r2SCAN+rVV10 run on bare monoclinic HfO2(001), surface Hf atom (bonded to 5 O, and to N of the adsorbate; 0.8 Å below the adsorbate-free surface's top heavy atom) beside reacted SiH(NMe2)3 (split into C4H13N2Si (on Hf and O) and C2H6N (on Hf)), coverage 0.95 per nm² (remark: the surface is metastable, as it has a lower form; other products may be lower) finished: smallest bonded Hf–O distance = 2.02 Å, length of the longest hafnium–oxygen bond = 2.25 Å, bond length between surface Hf and adsorbate N = 2.39 Å